Computed values

1. o-HfO2 (Pca2_1), interstitial Ag diffusion, path: the lowest for long-range travel along one line, charge 0: r2SCAN (remark: a rival form or path lies close; not checked against measurements) volume of migration, defined as +∂Em/∂p 2.8 Å³
2. cubic GaAs, interstitial Ge diffusion, path: the lowest for long-range travel, charge +2: PBEsol (remark: the same calculation in r2SCAN missed its lab check) volume of migration, defined as +∂Em/∂p 7.4 Å³, strain derivative of the migration barrier for biaxial strain in the (001) plane (tensile positive), minimum over orientations -39 meV/%, biaxial strain sensitivity of the activation energy for migration, (001) plane, tension positive, signed maximum over orientations -29 meV/%, minimum strain derivative of the migration barrier over orientations, uniaxial stress along [110] (tensile strain positive) -54 meV/%, maximum strain derivative of the migration barrier over orientations, uniaxial stress along [110] (tensile strain positive) 16 meV/%
3. cubic Y2O3, diffusion of the Si_Y-v_Y complex, path: the lowest for long-range travel, charge -2: PBEsol (remark: a rival form or path lies close; not checked against measurements) volume of migration, defined as +∂Em/∂p -7.1 Å³, strain derivative of the migration barrier for biaxial strain in the (001) plane (tensile positive), minimum over orientations -16 meV/%, biaxial strain sensitivity of the activation energy for migration, (001) plane, tension positive, signed maximum over orientations 185 meV/%, minimum strain derivative of the migration barrier over orientations, uniaxial stress along [110] (tensile strain positive) -42 meV/%, maximum strain derivative of the migration barrier over orientations, uniaxial stress along [110] (tensile strain positive) 179 meV/%
4. monoclinic ZrO2 (P21/c), S migration by the vacancy mechanism, path: the lowest for long-range travel within one plane, on O's site, paired with a vacancy of O, charge +2: r2SCAN (remark: a rival form or path lies close; not checked against measurements) volume of migration, defined as +∂Em/∂p 3.0 Å³, slope of migration energy vs. tensile biaxial strain in the (001) plane 4 meV/%, slope of the hopping barrier versus tensile strain for uniaxial loading along [100] 46 meV/%
5. alpha-Al2O3 (R-3c), interstitial Ag diffusion, path: the lowest for long-range travel, charge +2: r2SCAN (remark: a rival form or path lies close; not checked against measurements) volume of migration, defined as +∂Em/∂p 4.9 Å³
6. monoclinic HfZrO4 (Pc), interstitial Fe diffusion, an ordered alloy, path: the lowest for long-range travel along one line, charge 0: r2SCAN (remark: a rival form or path lies close; not checked against measurements) volume of migration, defined as +∂Em/∂p 2.0 Å³
7. rutile GeO2, interstitial As diffusion, path: the lowest for long-range travel along one line, charge +3: r2SCAN (remark: a rival form or path lies close; not checked against measurements) volume of migration, defined as +∂Em/∂p 2.6 Å³, slope of migration energy vs. tensile biaxial strain in the (001) plane -275 meV/%, minimum strain derivative of the migration barrier over orientations, uniaxial stress along [100] (tensile strain positive) -150 meV/%, maximum strain derivative of the migration barrier over orientations, uniaxial stress along [100] (tensile strain positive) 4 meV/%
8. diamond cubic Si (Fd-3m), Mo migration by the interstitial mechanism, path: the lowest for long-range travel, charge 0: PBEsol (remark: a change of spin could lower the barrier; the same calculation in r2SCAN missed its lab check) volume of migration, defined as +∂Em/∂p 14.9 Å³, strain derivative of the migration barrier for biaxial strain in the (001) plane (tensile positive), minimum over orientations -114 meV/%, biaxial strain sensitivity of the activation energy for migration, (001) plane, tension positive, signed maximum over orientations -88 meV/%, minimum strain derivative of the migration barrier over orientations, uniaxial stress along [110] (tensile strain positive) -64 meV/%, maximum strain derivative of the migration barrier over orientations, uniaxial stress along [110] (tensile strain positive) -17 meV/%
9. cubic C (Fd-3m), interstitial O diffusion, path: the lowest for long-range travel, charge 0: r2SCAN (remark: this method missed its lab check) volume of migration, defined as +∂Em/∂p 0.0 Å³, strain derivative of the migration barrier for biaxial strain in the (001) plane (tensile positive), minimum over orientations -196 meV/%, biaxial strain sensitivity of the activation energy for migration, (001) plane, tension positive, signed maximum over orientations 393 meV/%, minimum strain derivative of the migration barrier over orientations, uniaxial stress along [110] (tensile strain positive) -97 meV/%, maximum strain derivative of the migration barrier over orientations, uniaxial stress along [110] (tensile strain positive) 214 meV/%
10. β-Ga2O3 (C2/m), diffusion of the B_Ga-v_Ga complex, path: the lowest for long-range travel along one line, charge -3: HSE06 (remark: a rival form or path lies close; not checked against measurements) volume of migration, defined as +∂Em/∂p -1.2 Å³, slope of migration energy vs. tensile biaxial strain in the (001) plane -4 meV/%, slope of the hopping barrier versus tensile strain for uniaxial loading along [100] 6 meV/%
11. MnP-type NiSi (Pnma), diffusion of the Ge_Ni-v_Ni complex, path: the lowest for long-range travel along one line: r2SCAN (remark: a rival form or path lies close; not checked against measurements) volume of migration, defined as +∂Em/∂p 7.4 Å³, slope of migration energy vs. tensile biaxial strain in the (001) plane -71 meV/%, slope of the hopping barrier versus tensile strain for uniaxial loading along [100] -31 meV/%
12. cubic Mo (Im-3m), diffusion of the Pt_Mo-v_Mo complex, path: the lowest for long-range travel: r2SCAN (remark: a rival form or path lies close; the same calculation in PBEsol missed its lab check) volume of migration, defined as +∂Em/∂p 0.5 Å³, strain derivative of the migration barrier for biaxial strain in the (110) plane (tensile positive), minimum over orientations -81 meV/%, biaxial strain sensitivity of the activation energy for migration, (110) plane, tension positive, signed maximum over orientations 26 meV/%, minimum strain derivative of the migration barrier over orientations, uniaxial stress along [100] (tensile strain positive) -53 meV/%, maximum strain derivative of the migration barrier over orientations, uniaxial stress along [100] (tensile strain positive) 20 meV/%